DFT results

| Crystal | Space group | System | Functional | Remark | Result |
|---|---|---|---|---|---|
| Sc₂Zr₂N₃ | C2/m, monoclinic | neutral zirconium vacancy (V(Zr)), Zr-rich growth conditions | r2SCAN meta-GGA | - | formation energy before relaxation 4.13 eV; total magnetic moment change ΔM 0.0 μB |
| Y₄Ti₃GeO₁₄ | R3̄m, rhombohedral | germanium vacancy (V(Ge)) | HSE06 hybrid DFT | - | (0/+) charge transition level above the VBM 1.61 eV; (0/+) charge transition level below the CBM 2.88 eV; (4-/0) charge transition level above the VBM 1.82 eV; (4-/0) charge transition level below the CBM 2.67 eV |
| MgZnSe₂ | P4̄m2, tetragonal | fluorine substitutional on selenium (F(Se)), optimal growth conditions for forming the defect | r2SCAN+rVV10 with HSE06 band edges | - | formation energy (EF = Eg/2) 1.15 eV |
| IrPS | P2₁3, cubic | - | r2SCAN with HSE06 band edges | - | p-type pinning energy E_pin(p) − E_VBM 0.28 eV; n-type doping limit below the CBM -0.09 eV |
| rhombohedral YOF | - | vacancy-assisted diffusion of substitutional zirconium on yttrium sites, -2 charge state | HSE06 hybrid DFT | In r2SCAN the search met a form with two or more host atoms on other elements' sites, 3.0 eV under the path's top | migration barrier in the (0 0 1) plane 3.04 eV; energy at the top of the highest solute-atom jump 3.02 eV |
| Cu2ZnSi0.375Sn0.625S4 | Pmn21 | random alloy | HSE06 hybrid DFT | - | calculated band gap with SOC 1.61 eV; calculated bandgap bowing coefficient b 0.69 eV |
| GeO | Pca21 | self-trapped electron | r2SCAN+rVV10 | no self-trapped carrier was found | E_trap 0.00 eV |
| Rb₂PdF₆ | Fm3̄m, cubic | interstitial rubidium (Rbᵢ) | r2SCAN with HSE06 band edges | further charges may be stable | (0/+) charge transition level above the VBM 2.48 eV; (0/+) charge transition level below the CBM 2.13 eV |
| (112̄2)-oriented BaPtTeO₆ surface | P312, trigonal | outermost layer O, subsurface 2 O, from the bulk band edges | HSE06 hybrid DFT | - | ionization potential (IP) 7.01 eV |
| (001)-oriented Pb₂PdBr₆ surface | P2₁/c, monoclinic | outermost layer Br, subsurface Br and Pb, from the bulk band edges | HSE06 hybrid DFT | - | E_vac − E_CBM 4.35 eV |
| ScPSe3S | P-1 | interstitial Sc | r2SCAN+rVV10 with HSE06 band edges | - | zero-phonon energy for electron capture at a centre of charge +2 1.22 eV; Franck-Condon shift dFC for capture of an electron by a center of charge +2 0.29 eV; mean energy of the phonons coupled to electron capture by a center of charge +2 19 meV; lower bound on the Huang–Rhys factor S for electron capture in charge state +2 15.4; classical barrier for electron capture by multiphonon emission at a center of charge +2 0.76 eV; photoluminescence peak energy for radiative recombination of a conduction-band electron with the defect in charge state +2 0.94 eV |
| Li₂PdO₂ | Immm, orthorhombic | fluorine substitutional on oxygen (F(O)), optimal growth conditions for forming the defect | r2SCAN with HSE06 band edges | - | formation energy (EF = Eg/2) 2.21 eV |
| Co3(BO3)2 | Pnnm | (011) surface, ending in O over CoO | r2SCAN+U | - | mean tensile surface stress (τ11 + τ22)/2 0.2 N/m |
| (112)-oriented LaPt₂ZnSi surface | P4/nmm, tetragonal | outermost layer Si, subsurface Pt | r2SCAN meta-GGA | - | mean tensile surface stress (τ11 + τ22)/2 0.9 N/m |
| polar orthorhombic HfO₂ | Pca2₁, orthorhombic | magnesium-yttrium pair (Mg(Hf)–Y(Hf)) | PBE0 | the host may rearrange around Mg_Hf(+1) | association energy (energy released on pairing) for Mg(Hf)• + Y(Hf)′ ⇌ (Mg(Hf)–Y(Hf))× 0.90 eV |
| MgCu2-type SrAl2 | Fd-3m | (110) surface, ending in Al over SrAl and, on the other side, ending in SrAl over Al | r2SCAN meta-GGA | - | surface energy averaged over both terminations 0.96 J m⁻²; directionally averaged mean tensile surface stress f 0.2 N/m |
| CuScₓGa₁₋ₓO₂ (x = 0.233) | R3̄m, rhombohedral | chemically disordered alloy | r2SCAN meta-GGA | - | average Sc–O nearest-neighbor distance 2.10 Å; average Ga–O nearest-neighbor distance 2.00 Å |
| IrS₂ | Pnma, orthorhombic | phosphorus substitutional on sulfur (P(S)), growth environment most conducive to this defect, lattice site 4c (0.26, 0.25, 0.68) | r2SCAN with HSE06 band edges | - | ΔEf(q = 0) with the Fermi energy at the VBM 0.95 eV; ΔEf(q = -1) with the Fermi energy at the VBM 1.00 eV |
| GaSb₁₋ₓPₓ (x = 0.622) | F4̄3m, cubic | chemically disordered alloy | HSE06 hybrid DFT | - | energy separation between the VBM and the lowest conduction band at the L point 1.61 eV; Ec(k ≈ (0.85, 0, 0)) − E_VBM 1.66 eV; Ec(k ≈ (0.35, 0.35, 0.35)) − E_VBM 1.76 eV |
| Ga₅As₃S₃ | Pmm2, orthorhombic | arsenic vacancy (V(As)), on the 1c site with fractional coordinates (0.5, 0, 0.26) | r2SCAN with HSE06 band edges | further charges may be stable | zero-phonon energy for electron capture at a centre of charge +1 0.86 eV; Franck-Condon shift dFC for capture of an electron by a center of charge +1 0.62 eV; mean energy of the phonons coupled to electron capture by a center of charge +1 12 meV; lower bound on the Huang–Rhys factor S for electron capture in charge state +1 50.0; classical barrier for electron capture by multiphonon emission at a center of charge +1 0.02 eV |
| CaCrO4 | I41/amd | Dy on Ca's site | r2SCAN with HSE06 band edges | further charges may be stable; Its formation energy is below zero at every Fermi level, so either the crystal takes up this defect in bulk, or a competing phase that would limit it isn't listed; 4f levels left out | (0/+) charge transition level above the VBM 2.57 eV; (0/+) charge transition level below the CBM 1.13 eV |
| Ag2GaAlO4 | P-3m1 | (10-11) surface, ending in half a plane of Ga over O | r2SCAN meta-GGA | - | occupied surface-state energy relative to the VBM 0.21 eV; lowest empty surface level below the bottom of the conduction band 0.23 eV; mean tensile surface stress (τ11 + τ22)/2 0.4 N/m |
| Mg(NH3)(H5BN)2 | P21/c | (100) surface, ending in half a plane of H over half a plane of H, N, half a plane of H and B, from the bulk band edges | r2SCAN+rVV10 | - | E_vac − E_CBM -0.23 eV |
| Cd₂GeSiP₄ | I4̄, tetragonal | antimony substitutional on germanium (Sb(Ge)), optimal growth conditions for forming the defect | r2SCAN with HSE06 band edges | - | formation energy (EF = Eg/2) 1.23 eV |